Computed values

At the r2SCAN+D3(BJ) level, trigonal F$_{2}$O$_{6}$P$_{2}$Ti (P$\bar{3}$) shows a lowest optical phonon at the zone centre (negative if imaginary) of 86.09 cm⁻¹.

At the PET-OMat-S (machine-learned potential) level, orthorhombic AsSbSr (Cmcm) shows a lowest optical phonon at the zone centre (negative if imaginary) of -85.07 cm⁻¹.

At the DFT (PBEsol) level, TaNbGe2Si2 (Amm2) shows a lowest optical phonon at the zone centre (negative if imaginary) of 117.5 cm⁻¹, an electron-phonon coupling constant λ of 0.271 and an electrons' mean free path at 300 K of 13.00 nm.

According to rVV10, monoclinic Ge$_{2}$SSe$_{3}$Sn$_{2}$ (Pm) (under biaxial strain of +3% in the (001) plane) has a lowest optical phonon at the zone centre (negative if imaginary) of 28.53 cm⁻¹.

According to rigid-ion Morse (force field), rhombohedral MnO$_{3}$Si (R$\bar{3}$) (+1.6% biaxial strain in (0001), no Poisson relaxation) has a lowest optical phonon at the zone centre (negative if imaginary) of 149.3 cm⁻¹.

At the GAM level, In2Ga3As2Sb3 (R3m) shows a lowest optical phonon at the zone centre (negative if imaginary) of 28.29 cm⁻¹.

At the hybrid DFT (HSE06) level, trigonal Mn$_{2}$P$_{2}$Sr (P$\bar{3}$m1) (remark: doubtful: it relaxed to a cell whose proportions differ from the given one's by over 8%) shows a lowest optical phonon at the zone centre (negative if imaginary) of 114.5 cm⁻¹.

According to hybrid DFT (HSE06), rhombohedral CsSSbTe (R3m) has a lowest optical phonon at the zone centre (negative if imaginary) of -26.08 cm⁻¹.

According to PET-OMAD-S (machine-learned potential), ScLiZnAl (F-43m) has a lowest optical phonon at the zone centre (negative if imaginary) of 194.9 cm⁻¹.

At the DFT (r2SCAN) level, monoclinic Ga$_{2}$Na$_{2}$SeTe$_{3}$ (C2) shows a lowest optical phonon at the zone centre (negative if imaginary) of 39.89 cm⁻¹, a mean electronic relative permittivity of 5.848 and a long-wavelength refractive index (mean over directions) of 2.418.

At the DFT (r2SCAN) level, rhombohedral Be$_{2}$Mg$_{2}$Se$_{3}$Te (R3m) (-1% uniaxial deformation along [1$\bar{1}$00]) shows a lowest optical phonon at the zone centre (negative if imaginary) of 28.27 cm⁻¹, a mean electronic relative permittivity of 5.248 and a long-wavelength refractive index (mean over directions) of 2.291.

At the r2SCAN+rVV10 level, HfSnSe2Te2 (P3m1) shows a lowest optical phonon at the zone centre (negative if imaginary) of 18.75 cm⁻¹.

At the DFT (PBEsol) level, tetragonal C$_{2}$GePb$_{2}$Sn (I$\bar{4}$m2) shows a lowest optical phonon at the zone centre (negative if imaginary) of 38.04 cm⁻¹.

At the hybrid DFT (HSE06) level, rhombohedral Cd$_{4}$HgSSe$_{4}$ (R3m) (under biaxial strain of -0.8% in the (0001) plane) shows a lowest optical phonon at the zone centre (negative if imaginary) of 22.00 cm⁻¹.

At the HISS level, cubic GaRe$_{3}$ (Fm$\bar{3}$m) (in the unit cell of Mn$_{3}$Ga) shows a lowest optical phonon at the zone centre (negative if imaginary) of -110.9 cm⁻¹.

According to DFT (r2SCAN), trigonal Ga$_{3}$InN$_{6}$Sc$_{2}$ (P$\bar{3}$m1) has a lowest optical phonon at the zone centre (negative if imaginary) of 80.61 cm⁻¹, a mean lattice thermal conductivity at 300 K of 6.699 W/(m K), a lattice thermal conductivity across the c axis at 300 K of 7.274 W/(m K), a lattice thermal conductivity along the c axis at 300 K of 5.550 W/(m K) and a mean lattice thermal conductivity at 300 K with a single isotope of each element of 6.724 W/(m K).

At the DFT (PBEsol) level, MnWB4 (Immm) (remark: doubtful) shows a lowest optical phonon at the zone centre (negative if imaginary) of -48.65 cm⁻¹.

According to GFN1-xTB (tight binding), orthorhombic Ge$_{4}$SiSn (Imm2) has a lowest optical phonon at the zone centre (negative if imaginary) of 40.35 cm⁻¹.

At the PET-MAD-S 1.6 (machine-learned potential) level, rhombohedral Be$_{2}$S$_{3}$Te$_{2}$Zn$_{3}$ (R3m) shows a lowest optical phonon at the zone centre (negative if imaginary) of 40.64 cm⁻¹.

According to DFT (PBEsol), hexagonal Ir$_{6}$NbW (P$\bar{6}$m2) has a lowest optical phonon at the zone centre (negative if imaginary) of 110.7 cm⁻¹, a resistivity from phonons at 300 K (in the basal plane) of 14.89 μΩ cm, a resistivity from phonons at 300 K (along c) of 11.01 μΩ cm, an electron-phonon coupling constant λ of 0.293 and an electrons' mean free path at 300 K of 11.93 nm.

At the DFT (r2SCAN) level, orthorhombic CuRuZr$_{4}$ (Cmmm) (under biaxial strain of -1% in the (100) plane) shows a lowest optical phonon at the zone centre (negative if imaginary) of 93.45 cm⁻¹.

According to DFT (LDA), rhombohedral GaNTi$_{2}$ (R3m) has a lowest optical phonon at the zone centre (negative if imaginary) of 124.1 cm⁻¹.

At the HISS level, tetragonal BaBr$_{3}$Cs (I4/mcm) shows a lowest optical phonon at the zone centre (negative if imaginary) of -27.26 cm⁻¹.

At the DFT (PBEsol) level, Al3InS6 (Cm) (+1% biaxial strain in the (001) plane) shows a lowest optical phonon at the zone centre (negative if imaginary) of 58.62 cm⁻¹, a mean electronic relative permittivity of 4.548 and a long-wavelength refractive index (mean over directions) of 2.133.

At the Stillinger-Weber (force field) level, rhombohedral Cd$_{5}$SSe$_{3}$Te (R3m) (-2.4% uniaxial deformation along [11$\bar{2}$0]) shows a lowest optical phonon at the zone centre (negative if imaginary) of 37.73 cm⁻¹.

According to DFT (r2SCAN), TiVCo2Bi2 (P-4m2) (remark: doubtful) has a lowest optical phonon at the zone centre (negative if imaginary) of 54.16 cm⁻¹.

At the DFT (LDA) level, CSe2 (Cmce) (at 4.5 GPa) shows a lowest optical phonon at the zone centre (negative if imaginary) of 60.08 cm⁻¹.

At the DFT (LDA) level, Cu3Au-type MnPt$_{3}$ shows a lowest optical phonon at the zone centre (negative if imaginary) of 126.3 cm⁻¹.

At the DFT (r2SCAN) level, rhombohedral Cd$_{2}$Pb$_{2}$S$_{3}$Se (R$\bar{3}$m) (applied [1$\bar{1}$00]–[0001] shear of +2.4%) shows a lowest optical phonon at the zone centre (negative if imaginary) of 43.13 cm⁻¹.

At the DFT (r2SCAN) level, cubic Ga$_{2}$MnV (F$\bar{4}$3m) (in the unit cell of VMnAl$_{2}$) (remark: doubtful: a control may not isolate what it is meant to, or may not be quite as described) shows a lowest optical phonon at the zone centre (negative if imaginary) of 193.3 cm⁻¹.

According to DFT (r2SCAN), tetragonal CrN$_{3}$Sc$_{2}$ (I4/mmm) (in the unit cell of Sc$_{2}$TiN$_{3}$) has a lowest optical phonon at the zone centre (negative if imaginary) of 112.5 cm⁻¹.

According to DFT (r2SCAN), hexagonal TeTi$_{2}$ (P6$_{3}$/mmc) (in the unit cell of Pt$_{2}$Te) has a lowest optical phonon at the zone centre (negative if imaginary) of 82.61 cm⁻¹.